Computed values

crystal & symmetry & case & method & remark & result \\
\hline
MoW2Ta3 & P4/mmm & - & LAK & - & D(E) averaged from about 0.4 eV below to about 0.4 eV above E_F 0.759 states/eV per atom \\
Ag2NiCo5 & Cm & V(Co) (q = 0) defect (site 2 of 5), calculated in a cell of 24 atoms & r2SCAN & - & D(E) averaged from about 0.4 eV below to about 0.4 eV above E_F 0.848 states/eV per atom; spin polarisation of the electronic states near the Fermi level -68.17 %; total magnetization of the cell 28.19 μB; largest atomic spin magnetic moment 1.965 μB \\
yttrium hexaboride & Pm-3m & Re(Y) defect, 1 in every 8 substituted & r2SCAN & - & D(E) averaged from about 0.4 eV below to about 0.4 eV above E_F 0.120 states/eV per atom \\
Ta5Sb4 & I4/m & neutral Ta vacancy (13-fold site), 27-atom cell & r2SCAN+SOC & - & D(E) averaged from about 0.4 eV below to about 0.4 eV above E_F 0.443 states/eV per atom \\
Pd2InSb & P-6m2 & Mg substituting for In, 1 in 8 & r2SCAN+SOC & - & D(E) averaged from about 0.4 eV below to about 0.4 eV above E_F 0.456 states/eV per atom \\
TlPd3H & Pm-3m & - & WC & - & D(E) averaged from about 0.4 eV below to about 0.4 eV above E_F 0.163 states/eV per atom \\
Ba8ZnGa2 & P-1 & neutral Ga interstitial, 33-atom cell & r2SCAN & - & D(E) averaged from about 0.4 eV below to about 0.4 eV above E_F 0.941 states/eV per atom \\
Sc2PdAu & P4/mmm & Lu substituting for Sc, 1 in 16 & r2SCAN+SOC & - & D(E) averaged from about 0.4 eV below to about 0.4 eV above E_F 0.663 states/eV per atom \\
Ti3HfC2As2 & P3m1 & - & r2SCAN+SOC & - & D(E) averaged from about 0.4 eV below to about 0.4 eV above E_F 0.527 states/eV per atom \\
Mg2VO4 & Fd-3m & Cl substituting for O, 6.25% Cl & BEEF-vdW & - & D(E) averaged from about 0.4 eV below to about 0.4 eV above E_F 0.340 states/eV per atom; spin polarisation of the electronic states near the Fermi level 99.79 %; total magnetization of the cell 4.998 μB; largest atomic spin magnetic moment 1.697 μB \\
Rh4InAl3 & P4/mmm & - & r2SCAN & doubtful: the average over energy may be far from the value at the Fermi level itself, and can even change the other way & D(E) averaged from about 0.4 eV below to about 0.4 eV above E_F 0.332 states/eV per atom \\
quadruple perovskite Cu3Ru4LaO12 & - & S(O) defect, 1 in every 24 substituted & PBEsol & - & D(E) averaged from about 0.4 eV below to about 0.4 eV above E_F 0.757 states/eV per atom \\
PtSeTe & C2/m & V(Se) (q = 0) defect (site 1 of 2), calculated in a cell of 36 atoms & rVV10 & - & D(E) averaged from about 0.4 eV below to about 0.4 eV above E_F 0.344 states/eV per atom \\
AlTi2C MAX phase & - & Hf(Ti) defect, 1 in every 16 substituted & TM & - & D(E) averaged from about 0.4 eV below to about 0.4 eV above E_F 0.382 states/eV per atom \\
Y2Mg3 & P4/mmm & V(Mg) (q = 0) defect (site 4 of 4), calculated in a cell of 40 atoms & OFR2 & - & D(E) averaged from about 0.4 eV below to about 0.4 eV above E_F 0.898 states/eV per atom \\
BiMg5Ga2 & I4/mmm & - & LAK & doubtful & D(E) averaged from about 0.4 eV below to about 0.4 eV above E_F 0.291 states/eV per atom \\